| Compound | Case | Method | Remark | Result |
|---|---|---|---|---|
| an O vacancy with added N near the interface of amorphous Al2O3 on amorphous InGaZn4O7 | 2.2 Å into the amorphous InGaZn4O7 from interface 1 | HISS | one site in one model; includes a wider rearrangement of the stack; the same calculation in HSE06 missed its lab check | transition level above valence band of amorphous InGaZn4O7 (+3/+2) 1.48 eV; transition level above valence band of amorphous InGaZn4O7 (+3/0) 1.72 eV; transition level above valence band of amorphous InGaZn4O7 (+2/0) 1.84 eV |
| V_O with added H near the a-HfO₂/a-InGaZn₄O₇ interface | d_int = 1.0 Å (in a-HfO₂, from interface #1) | TASK | one site in one model; the passivant doesn't stay bonded at the defect; includes a wider rearrangement of the stack; its depth differs with its charge; the same calculation in HSE06 missed its lab check | transition level above valence band of amorphous InGaZn4O7 (+3/+1) 1.97 eV |